We ran PBE0-D3(BJ)/SMD//B3LYP-D4 with 12 explicit outer waters on the formation of [WO2F2(OH)2]²⁻(aq) and H⁺(aq) from [WO2F2(OH)(H2O)]⁻(aq) (remark: the same calculation in ωB97M-V/SMD missed its lab check; the method's mean absolute error on like measurements is 2.2 log units; a structure keeps a stray imaginary mode) and found that its acid dissociation exponent at 25 °C is 5.9.

We ran r2SCAN on GaAs (F-43m) with Ge replacing 3.7% of the As atoms (8.1×10²⁰ cm⁻³) (periodic array of neutral dopants, at the undoped r2SCAN lattice, no spin-orbit coupling) (remark: not checked against measurements) and found that its hole–dopant scattering potential (rms matrix element × cell volume) for states 0.64 Å⁻¹ apart and 0.34 eV from the band edge is 57 eV Å³.

When a Pbcn ZrO2 (010) slab in vacuum (4 cation layers) (indexed on a 5.0 × 5.6 × 5.2 Å cell, bare) is calculated with r2SCAN+rVV10 (remark: this method missed its lab check; the Pbcn crystal isn't quite a minimum; it may have no barrier to the lower form; only metastable), the (d_1,2 − d_bulk)/d_bulk for cation planes numbered from the surface (mean over both sides of the slab) is 0.8 % and the (d_2,3 − d_bulk)/d_bulk for cation planes numbered from the surface (mean over both sides of the slab) is 0.3 %.

When the gas-phase dissociative ionization e⁻ + Ni(CO)3(NH3) → Ni(CO)2(NH3)⁺ + CO + 2 e⁻ is calculated with PBE0-D3(BJ)//ωB97X-D3(BJ) (remark: not checked against measurements; the double hybrid and the other functionals disagree), the 0 K thermochemical threshold energy is 7.66 eV.

We ran r2SCAN+rVV10 on SiMe3(OMe) adsorbed on Mo(110), with half a layer of O in threefold hollows (2×1) (coverage 0.89 per nm², intact) (remark: at best metastable, as a reacted form is lower in r2SCAN+rVV10) and found that its deformation energy of the surface is 0.12 eV, its adsorbate deformation energy is 0.25 eV, its E_int between the deformed adsorbate and surface is -1.32 eV and its ΔE_c,nl on adsorption (nonlocal dispersion term) is -0.59 eV.

We ran r2SCAN+rVV10 on O2/monolayer WS2, freestanding (coverage 0.72 per nm², intact) and found that its shortest non-bonded adsorbate O to surface S distance is 3.50 angstrom and its largest-magnitude change in O-O bond length on adsorption (signed) is 0.001 angstrom.

We ran rev-vdW-DF2//r2SCAN+rVV10 on the reaction N-H* + Ru(tmm)(CO)3 → N-Ru(CO)3(tmm·H)* (Ru(tmm)(CO)3 = tricarbonyl(trimethylenemethane)ruthenium) at a full inhibitor layer of CF3COOH (bound by CF3COOH + NH2* → C2O2F3* + NH3; 3.4 per nm²), less one molecule per cell, on amorphous Si3N4 with 4.3 NH2 and 4.3 NH per nm² (1.16 nm² cell) (remark: not checked against measurements; its edge-sharing tetrahedra may be unusually reactive; one patch of a glass that a learned potential made; the slab has a lower form) and found that its reaction energy from the separated reactants to the adsorbed products is 0.20 eV.

We ran HSE06 on interstitial Si in α-GeTe (remark: this charge state isn't settled) and found that its nearest-neighbor Si-Ge distance (charge state +4) is 2.35 angstrom.

When a Ga atom (bonded to 5 O at 1.83 to 2.10 Å) in amorphous InGaZnO4 (cooled at 3 K/ps) (defect-free, quenched sample 7) is calculated with HSE06 on r2SCAN geometries (remark: such values missed their lab check; a learned potential made the glass), the NQCC C_Q for Ga-71 is -7.4 MHz.

We ran r2SCAN+rVV10//rev-vdW-DF2 on the elementary step AlF2* + * → AlF* + F* on Rh(111) (remark: the same calculation in rev-vdW-DF2 missed its lab check; the slab's lower magnetic state isn't used) and found that its E_TS − E_IS, with the adsorbed reactant as initial state is 1.25 eV.

When the complex formed by a substitutional As impurity and a substitutional Pt impurity in diamond cubic Si in No. 227 (charge -1, spin 1, about C3v symmetry, nucleus: As with 3 Si at 2.37 Å and 1 Pt at 2.42 Å, part of the defect, 2.42 Å from the atom with the most spin) is calculated with DD-PBE0 on HSE06 geometries (remark: the ground state is unsure; sensitive to the k-mesh; the isotropic part lacks core polarization), the ⁷⁵As isotropic hyperfine coupling constant a_iso is -37.6 MHz and the ⁷⁵As anisotropic HFCC (A∥ − A_iso)/2 is -1.05 MHz.

When the reaction Y* + 3 F* + 3 Hacac(g) → Y vacancy + Y(acac)3(g) + 3 HF(g) at a top Y atom (originally bonded to 3 O and 3 F) on fluorinated bixbyite Y2O3(111), with 3.1 F per nm² (1.94 nm² cell) is calculated with HSE06-D3(BJ)//r2SCAN+rVV10 (remark: r2SCAN+rVV10 missed its lab check on which materials etch), the overall reaction energy per atom removed is 7.09 eV.

We ran r2SCAN molecular dynamics on the recoil ejection of GeH2 from the surface of H/Si0.5Ge0.5(100)-(2×1) (1 H per dimer atom) + HF (0.8 nm⁻²) (kick along the outward normal to the group GeH2 as a whole, which has 1 Ge-Si and 1 Ge-Ge bonds to the surface and whose Ge lies 1.38 Å below the highest atom, 1.22 nm² cell at 0 K, one trajectory after a recoil of 5.391 eV) and found that its GeH2 center-of-mass kinetic energy along the surface normal at 14.8 fs is 4.54 eV, its GeH2 center-of-mass kinetic energy along the surface normal at 29.8 fs is 3.11 eV, its GeH2 center-of-mass kinetic energy along the surface normal at 50.8 fs is 1.51 eV, its GeH2 center-of-mass kinetic energy along the surface normal at 85.3 fs is 0.45 eV, its GeH2 center-of-mass kinetic energy along the surface normal at 154.3 fs is 0.09 eV and its GeH2 center-of-mass kinetic energy along the surface normal at 289.3 fs is 0.03 eV.

We ran r2SCAN on rhombohedral NbLiO3 in No. 161 (LiNbO3-type structure, in tension along [10-11], other stresses relaxed) (remark: past the first instability in r2SCAN) and found that its lateral strain in the [-12-10] direction at 9.4% elongation is -0.9 %.

We ran LAK + Boltzmann transport with a constant mean free path on cubic Cr2Ta in No. 227 (r2SCAN structure) (remark: not checked against measurements) and found that its three-axis-averaged transverse orbital Δρ/ρ(0) at Bℓ = 100 T nm (ℓ the mean free path) is 0.27 %, its three-axis-averaged transverse orbital Δρ/ρ(0) at Bℓ = 1000 T nm (ℓ the mean free path) is 14 %, its longitudinal orbital magnetoresistance Δρ/ρ at Bℓ = 100 T nm, averaged over three axes is 0.12 % and its longitudinal orbital magnetoresistance Δρ/ρ at Bℓ = 1000 T nm, averaged over three axes is 6.0 %.

When a surface Al atom (bonded to 4 O, and to F of the adsorbate; 1.1 Å below the adsorbate-free surface's top heavy atom) beside reacted HF (split into F (on Al) and H (on O)) on a-Al2O3 (7.2 OH/nm²) (coverage 0.90 per nm²) is calculated with PBEsol ΔSCF on r2SCAN+rVV10 geometries (remark: its lab check passed, but had no case like this; one small patch, and a learned potential made the glass; the surface is metastable, as it has a lower form; other products may be lower), the aluminum 2p3/2 core-electron binding energy shift (ΔCEBE) from the same level in the substrate is 0.77 eV.

When the gas-phase DEA reaction CFClBr2 + e⁻ → CClBr2 + F⁻ is calculated with r2SCAN-D4//ωB97X-D3(BJ) (remark: not checked against measurements), the 0 K thermochemical threshold energy is 1.04 eV.

We ran ωB97M-V//ωB97X-D3(BJ) on gaseous Ru(Me-amd)2(CO) (name: carbonylbis(N,N'-dimethylacetamidinato)ruthenium) and found that its N 2p contribution to the orbital from which the electron is removed in vertical ionisation is 57 %, its Ru 4d contribution to the orbital from which the electron is removed in vertical ionisation is 28 %, its H 1s contribution to the orbital from which the electron is removed in vertical ionisation is 6 %, its O 2p contribution to the orbital from which the electron is removed in vertical ionisation is 4 % and its √⟨r²⟩ of the orbital emptied upon vertical ionization is 2.2 angstrom.

We ran PBE0-D3(BJ)//ωB97X-D3(BJ) on gaseous Re(OH)3 (name: trihydroxorhenium) (remark: not checked against measurements) and found that its vertical IE is 7.62 eV, its electron affinity (vertical) is 0.33 eV, its EA_ad is 0.51 eV and its first VDE of the corresponding monoanion is 1.46 eV.

We ran RPBE on Ag at the Σ17 (410)[001] symmetric tilt grain boundary in fcc Cu (one solute atom per 0.79 nm²) (remark: the same calculation in r2SCAN missed its lab check) and found that its solute segregation energy to the lowest-energy site from a substitutional site in bulk Cu (negative if bound) is -0.73 eV.

When the migration of a substitutional Ir impurity atom into a neighboring V_Ru in hexagonal Ru in No. 194 (2.7 Å jump with fractional vector 1, 1, 0) is calculated with PBEsol (remark: not checked against measurements), the activation barrier for the jump is 2.66 eV.

When a substitutional F impurity in cubic diamond (C) (charge -1, spin 1, about C3v symmetry, nucleus: C with 4 C at 1.53 to 1.55 Å, 2.34 Å from the atom with the most spin, mean of 6 alike) is calculated with DD-PBE0 on HSE06 geometries, the isotropic ¹³C hyperfine coupling constant is 14.2 MHz, the ¹³C anisotropic hyperfine parameter b (A∥ = a + 2b) is 1.54 MHz and the atomic spin population (Voronoi partitioning) is 0.025 electrons.

When HS⁻ in aqueous solution (singlet; ligand, in any protonation state: sulfide) is calculated with B3LYP-D4/C-PCM with no outer waters, the harmonic wavenumber is 2633 cm-1.

We ran ωB97M-V without VV10//ωB97X-D3(BJ) on gaseous SiH(NHMe) (name: hydrido(methylamido)silicon) (remark: not checked against measurements) and found that its orientationally averaged static electronic polarizability is 8.40 Å^3.

We ran r2SCAN on a Zn atom (bonded to 5 O at 1.89 to 2.40 Å) in amorphous In-Ga-Zn oxide (In:Ga:Zn = 3:1:2) (defect-free, quenched sample 2) (remark: such values missed their lab check; a learned potential made the glass) and found that its C_Q (e²qQ/h) of ⁶⁷Zn is -26.9 MHz and its EFG asymmetry parameter η is 0.37.

We ran PBEsol on TaRuP in Pnma (r2SCAN structure, axes b < a < c) and found that its v_F (Fermi-surface average) is 3.30 ×10⁵ m/s.

When the sublimation In2(NMe2)4(Me)2(s) → In2(NMe2)4(Me)2(g) (molecular crystal, space group P21/c, 4 formula units per primitive cell, hypothetical packing copied from the Ga analogue, an ordered model of a disordered crystal) is calculated with PBE0-D4//rev-vdW-DF2 (remark: the same calculation in rev-vdW-DF2 missed its lab check on differences between like compounds; the real compound may be bridged, and far less volatile), the E_sub (no ZPE or thermal corrections) is 99.5 kJ mol⁻¹, the molar enthalpy of sublimation at T = 298 K, taken as the electronic sublimation energy minus 2RT is 94.5 kJ mol⁻¹ and the dispersion component (D4) of the static energy of sublimation is 112.0 kJ mol⁻¹.

When the gas-phase dissociative ionization e⁻ + CF3CH=CHF → CF3⁺ + CHF=CH + 2 e⁻ (parent molecule: (E)-1,3,3,3-tetrafluoropropene) is calculated with ωB97M-V//ωB97X-D3(BJ), the 0 K thermochemical threshold energy is 13.75 eV.

When coherently strained Pt on Pd(110) (2 monolayers) is calculated with r2SCAN+rVV10 (remark: the slab's magnetism may be an artefact), the work function is 5.43 eV, the shortest adlayer–Pd(substrate) interatomic distance, first adlayer is 2.82 angstrom, the Bader partial charge per atom in the first layer is -0.05 e, the unsigned Hirshfeld spin moment per atom in the outermost layer is 0.43 Bohr magnetons and the surface-layer d-band centre with respect to the Fermi level is -2.35 eV.

We ran r2SCAN on an O atom (bonded to 2 In and 1 Zn; to 3 In and 1 Zn without the defect; 3.91 Å from the defect) at an O vacancy (charge +2; the missing O was bonded to 3 In and 1 Zn; nearest metals In at 2.1 Å, Zn at 2.5 Å, In at 2.6 Å, In at 2.6 Å and In at 3.5 Å) in non-crystalline In-Zn oxide of metal composition In:Zn = 1:1 (remark: not checked against measurements; a learned potential made the glass; includes a lasting rearrangement of the glass; without the cell's charged background, about 0.2 eV higher per unit of positive charge; with the core hole its sign may differ) and found that its initial-state O 1s core-level shift (CLS) from the mean O binding energy in the defect-free film is -0.69 eV and its O 1s BE shift (initial state only, same atom, defective minus pristine) is -0.46 eV.

When gaseous RuF4 is calculated with ωB97M(2)//PBE0-D3(BJ), the ΔE_T–Q (E_triplet − E_quintet) is 46.6 kJ mol⁻¹ and the energy of the singlet relative to the quintet is 38.8 kJ/mol.

We ran LAK ΔSCF on r2SCAN geometries on a Zn atom (neighbours O at 1.90, 1.96, 1.99 and 2.02 Å; nearest metal Zn at 2.83 Å) in amorphous oxide with a metal composition of In:Ga:Zn = 2:1:3 (defect-free, quenched sample 2) (remark: not checked against measurements; a learned potential made the glass) and found that its Zn 2p core-level binding energy shift relative to the Zn average in the defect-free film is 0.03 eV.